Computed values

Crystal & Space group & System & Theory & Remark & Result & measured \\
\hline
Cu2HgGeS3Se & Cm & (010) surface, 7.8 Å film & GGA-PBEsol & - & electron affinity 4.46 eV & - \\
In$_2$Ga$_3$AlN$_6$ & R3 & neutral Ga-on-In antisite (site 1 of 2), 24-atom supercell, referenced to the pure elements & GGA-PBEsol & - & formation energy -1.38 eV & - \\
CsVCl$_6$ & F$\bar{4}$3m & Mo replacing vanadium, substituted fraction x = 1/4 & r²SCAN & - & substitution energy 0.91 eV & - \\
W$_2$B$_3$(1 0 0) surface & Imm2 & film 12.1 angstroms in thickness & HSE & doubtful: it includes the strain energy of another functional's geometry & surface energy 3.63 J/m2 & - \\
AgAsS & Pnma & neutral S vacancy, 48-atom cell, from the pure elements & r2SCAN+D3(BJ) & - & formation energy 1.03 eV & - \\
LaY$_2$ScIn$_4$ & R$\bar{3}$m & neutral In-on-Y antisite, 32-atom supercell, referenced to the pure elements & r2SCAN+SOC & - & formation energy 0.49 eV & - \\
SrPdNiGa5 & Imm2 & (010) surface, 7.1 Å film & r²SCAN & - & surface energy 1.13 J/m2 & - \\
MoReS2Te2 & Imm2 & (110) surface, 15.0 Å film & LDA & doubtful: it includes the strain energy of another functional's geometry & surface energy 0.70 J/m2 & - \\
Cu$_5$Ge & Cmmm & neutral Ge-on-Cu antisite (site 1 of 3), 36-atom simulation cell, Ge-rich chemical potentials & r²SCAN & doubtful & formation energy 0.94 eV & - \\
cubic Mg$_2$Si & - & - & SCAN & - & calculated widest gap near the Fermi level 0.445 eV; calculated gap between filled and empty levels 0.445 eV & band gap 0.77 eV (antifluorite, 0 K, indirect) \\
In2SnBr2I2 & C2/m & - & HSE & - & shortest distance between two atoms 3.009 Å & - \\
Ti$_5$CrRh$_4$(1 1 0) surface & P4/mmm & film 4.2 angstroms in thickness & r²SCAN & - & surface energy 2.06 J/m2 & - \\
Sr$_2$Pd$_4$PSb$_3$ & P$\bar{4}$m2 & S replacing P, substituted fraction x = 1/4 & r2SCAN+rVV10+SOC & doubtful: it includes the strain energy of another functional's geometry & substitution energy -0.52 eV & - \\
Y$_2$RuNi$_3$P$_4$ & P$\bar{4}$m2 & Sb replacing P (site 2 of 3), substituted fraction x = 1/16 & PET-OMAD-S (machine-learned potential) & - & substitution energy 2.17 eV & - \\
ZrSn$_4$S$_{10}$ & - & P replacing S (site 2 of 5) in a sheet, substituted fraction x = 1/20 & r²SCAN & doubtful & electron affinity 5.98 eV & - \\
NbNi(1 1 0) surface & P4/mmm & film 13.4 angstroms in thickness & BEEF-vdW & - & calculated band gap 0.00 eV & - \\